First-principles data

Compound  Case  Theory  Remark  E_f (q = -2) [eV]
amorphous InGaZnO4  indium on the gallium site, mean over sites, Fermi level at the valence band's top, against tetragonal In and α-Ga  r²SCAN  the same calculation in HSE06 failed its lab check; a learned potential made the glass; only 1 of 6 sites gave a value  6.76